* C1 Hf1 Zr1 (Pmn2_1): optB86b-vdW density of states within about 0.2 eV of the Fermi level 0.679 states/eV per atom
* Al2 As3 Ga1 (Immm): PBEsol energy of formation -0.17 eV per atom
* Ge4 Sc3 Y1 (Cm): r²SCAN energy of formation -0.91 eV per atom
* Al2 Pt1 V1 (P4/mmm): PBEsol+DMFT largest lasting moment of a d shell in the paramagnet 1.159 μB, largest instantaneous moment of a d shell 2.196 μB, mass enhancement of the quasiparticles 2.149
* Ge2 La1 Pd1 Si1 (I4mm): PBEsol resistivity times mean free path, ρλ (in the basal plane) 14.62 10⁻¹⁶ Ω m², resistivity times mean free path, ρλ (along c) 41.44 10⁻¹⁶ Ω m², Poisson's ratio (Hill average) 0.306, longitudinal speed of sound in a polycrystal 4.819 km/s, transverse speed of sound in a polycrystal 2.548 km/s, elastic Debye temperature 317.3 K
* Co1 Pt1 W1 (Imm2): PBEsol volume 13.5 Å³ per atom
* Cd1 Ge2 P4 Sn1 (I-4), constrained to the CdZnGe2P4 lattice: r²SCAN density of states within about 0.2 eV of the Fermi level 0.533 states/eV per atom
* Cd1 Mg2 Ni3 Zn2 (Immm), constrained to the Mg2CdPd3Zn2 lattice: r²SCAN lowest optical phonon at the zone centre (negative if imaginary) 69.66 cm⁻¹